Simulation summary

formula & system & method & remark & result \\
\hline
amorphous Ta2O5 with 4.7×10¹⁴ OH/cm² & reaction C3H9OSi* + H2O → C3H10OSi + OH* at a full inhibitor layer of (dimethylamino)trimethylsilane (bound by SiMe3(NMe2) + H* → SiC3H9* + C2H7N; 3.9 per nm²), 1.27 nm² surface unit cell, gas-phase pressure of 10 Pa & transition-state theory on ωB97M-V//r²SCAN+rVV10 & r2SCAN+rVV10 missed its lab check on layers' densities and losses; one patch of a glass that a learned potential made; the loss may only thin the layer; the slab has a lower form & log10 of the site-normalized net reaction rate in s⁻¹ at 150 °C, with competing channels neglected -1.7; log10 of the site-normalized net reaction rate in s⁻¹ at 250 °C, with competing channels neglected -1.1; log10 of the site-normalized net reaction rate in s⁻¹ at 350 °C, with competing channels neglected -0.6; log10 of the site-normalized net reaction rate in s⁻¹ at 450 °C, with competing channels neglected -0.3 \\
OH adsorbed on bare Si0.5Ge0.5(100), with buckled dimers (p(2×2)) & coverage 0.82 per nm², intact & r²SCAN+rVV10 & one random arrangement of the alloy & shortest bond from adsorbate O to surface Si 1.65 Å; largest O-H bond length change upon adsorption -0.011 Å \\
gas-phase dissociative electron attachment e⁻ + AsMe2(SMe) → AsMe2⁻ + SMe & - & r²SCAN-D4//ωB97X-D3(BJ) & not checked against measurements & reaction threshold energy from thermochemistry at 0 K 1.95 eV \\
amorphous In-Ga-Zn oxide (In:Ga:Zn = 1:1:2) & O atom (bonded to 1 In and 3 Zn; 3.29 Å from the defect) at an O vacancy holding one H (charge -1; as H on metal; the missing O was bonded to 1 In, 1 Ga and 2 Zn; nearest metals Zn at 2.1 Å, In at 2.3 Å, Zn at 2.3 Å, Ga at 2.5 Å and Ga at 3.4 Å) & HSE06 on r²SCAN geometries & such values missed their lab check; a learned potential made the glass; metals trap two of the electrons, and in HSE06 such forms are almost never as stable as charge +1; includes a lasting rearrangement of the glass; the sign means little, as η is near 1 & C_Q (e²qQ/h) of ¹⁷O -3.82 MHz \\
wurtzite AlN(0001) capacitor with short-circuited Ni(110) electrodes & 8 cation layers thick, fcc Ni strained to match the film, abrupt interfaces, single domain, layers numbered along the polarization direction & r²SCAN+rVV10 & not checked against measurements & polar cation–anion off-centring along the film normal in cation layer 7 0.58 Å; polar cation–anion off-centring along the film normal in cation layer 8 0.62 Å \\
amorphous 5:1:6 indium-gallium-zinc oxide & O atom (bonded to 2 In and 2 Zn at 1.99 to 2.36 Å), defect-free, melt-quenched sample 4 & r²SCAN with semicore states & such values missed their lab check; a learned potential made the glass & C_Q (e²qQ/h) of ¹⁷O 3.19 MHz \\
vacancy-compensated Mn-doped Hf0.5Zr0.5O2 (monoclinic, P21/c) with 6.25% Mn on cation sites and 3.12% vacancies on O sites & unstressed, disorder represented by a single Hf15Zr15Mn2O62 quasirandom cell & r²SCAN+rVV10 & not checked against measurements & shortest pseudocubic lattice parameter 5.119 Å; intermediate pseudo-cubic cell parameter 5.195 Å; pseudocubic long-axis length 5.284 Å \\
Mg+Ti co-substituted rocksalt AlN (cation-site fractions: 4.17% Mg, 4.17% Ti) & unstressed, disorder represented by a single Al44Mg2Ti2N48 quasirandom cell & DFT-LDA & not checked against measurements & a 4.031 Å \\